First-principles data

WRh2Co in No. 38, Al replacing Co (Al_Co), sublattice concentration 1/8 by hybrid DFT (HSE06) => density of states within about 0.4 eV of the Fermi energy 0.390 states/eV per atom, DOS spin polarization near E_F 14.84 %, total magnetization of the cell 10.55 μB, highest spin moment of any atom 2.130 μB
L10 NiFe in P4/mmm, Mn substituting for Ni, 1 in 16 by DFT-PBEsol (remark: doubtful) => density of states within about 0.4 eV of the Fermi energy 0.861 states/eV per atom, DOS spin polarization near E_F -16.91 %, total magnetization of the cell 45.61 μB, highest spin moment of any atom 2.604 μB
WV2O5N in No. 8, middle one of the dopant pairs by HSEsol => density of states within about 0.4 eV of the Fermi energy 0.002 states/eV per atom, total magnetization of the cell 6 μB, highest spin moment of any atom 1.626 μB
Ni5B3 in No. 69 by BEEF-vdW => density of states within about 0.4 eV of the Fermi energy 0.492 states/eV per atom
pentacopper silicide in No. 8, neutral Cu vacancy (V_Cu) (site 1 of 5), 36-atom simulation cell by hybrid DFT (HSE06) => density of states within about 0.4 eV of the Fermi energy 0.230 states/eV per atom
GaAl2N2As in No. 156, neutral N-on-As antisite defect (N_As) (site 2 of 2), 48-atom simulation cell by DFT (r2SCAN) => density of states within about 0.4 eV of the Fermi energy 0.070 states/eV per atom
cobalt monosilicide in No. 12 by DFT (LDA) => density of states within about 0.4 eV of the Fermi energy 0.572 states/eV per atom
Hf2TaS5Te in P1, Se substituting for S (site 2 of 5), 1 in 20 by rVV10 => density of states within about 0.4 eV of the Fermi energy 0.365 states/eV per atom
MgLu2B6 in P6/mmm by HSE03 => density of states within about 0.4 eV of the Fermi energy 0.191 states/eV per atom
W2MoVTe8 in Pmm2, Nb substituting for W (site 1 of 2), 1 in 4 by r²SCAN+rVV10 => density of states within about 0.4 eV of the Fermi energy 0.305 states/eV per atom, DOS spin polarization near E_F -24.00 %, total magnetization of the cell 2.945 μB, highest spin moment of any atom 1.414 μB
LaRh6Si4 in P-6m2, Ga substituting for Si (8-fold site), 1 in 12 by DFT (r2SCAN) => density of states within about 0.4 eV of the Fermi energy 0.351 states/eV per atom
Ca3Al4Sn2 in No. 157, neutral Ca-on-Sn antisite defect (Ca_Sn), 54-atom simulation cell by MS-PBEl => density of states within about 0.4 eV of the Fermi energy 0.346 states/eV per atom
AuNi5Te8 in No. 119, neutral Te vacancy (V_Te) (next to 1 Au and 3 Ni), 28-atom simulation cell by DFT (r2SCAN) => density of states within about 0.4 eV of the Fermi energy 0.578 states/eV per atom
Sr3Cu4Al2 in No. 12, Ba replacing Sr (Ba_Sr) (15-fold site), sublattice concentration 1/9 by HSE12 => density of states within about 0.4 eV of the Fermi energy 0.379 states/eV per atom
AgSn2InTe4 in P2/m, neutral Ag vacancy, 32-atom cell by rev-vdW-DF2 => density of states within about 0.4 eV of the Fermi energy 0.400 states/eV per atom
Ca2ScAg3 in No. 123, Pd replacing Ag (Pd_Ag) (13-fold site), 16.7% Pd-doped by DFT-PBEsol (remark: doubtful: the k-mesh, or the interpolation on it, may be too coarse) => density of states within about 0.4 eV of the Fermi energy 0.650 states/eV per atom